{"formula": "Cd₅MgCa₂BaAsP₅", "sg": "Cm", "xc": "r2SCAN meta-GGA", "E_g(r2SCAN)/⟨m_e*⟩ [eV/mₑ]": 8.5}